[PBEsol] Co1 Ta6 W5 (Immm, orthorhombic): formation energy = -0.09 eV/atom
[LDA] Pb1 Rh4 Sc2 Zn1 (R-3m, rhombohedral) (remark: doubtful: it includes the strain energy of another functional's geometry): formation energy = -0.72 eV/atom
[SOGGA] Ti8Ni (I4/mmm) (remark: doubtful: it includes the strain energy of another functional's geometry): formation energy = -0.01 eV/atom
[LDA] Co2 Mo1 Si3 Ti3 (Amm2, orthorhombic) (remark: doubtful: it includes the strain energy of another functional's geometry): formation energy = -0.81 eV/atom
[r²SCAN] Mo1 S2 Se2 Sn1 (Pm, monoclinic) (remark: doubtful: it includes the strain energy of another functional's geometry): formation energy = -0.45 eV/atom
[r²SCAN+rVV10+SOC] CdPb4S3Se2 (I4/mmm) (remark: doubtful: it includes the strain energy of another functional's geometry): formation energy = -0.60 eV/atom
[HSE06] Ba2 Bi1 Mg2 P2 Sb1 Sr2 (Cm, monoclinic) (remark: doubtful: it includes the strain energy of another functional's geometry): formation energy = -1.04 eV/atom
[r²SCAN] Al3 Fe2 Ga1 (Fd-3m, cubic): formation energy = -0.07 eV/atom
[GAM] Ag2 Cu1 Fr1 Te2 (C2/m, monoclinic) (remark: doubtful: it relaxed to a cell whose proportions differ from the given one's by over 8%): formation energy = -0.32 eV/atom
[SevenNet-0 (machine-learned potential)] neptunium trifluoride (P63/mmc, hexagonal): formation energy = -3.37 eV/atom
[PBEsol] rocksalt silicon carbide: formation energy = 0.38 eV/atom [experimental value: SiC (phase not stated): formation enthalpy = -15 kcal/mol (298 K)]
[rMS-RPBEl] LuNiZn4 (F-43m): formation energy = -0.19 eV/atom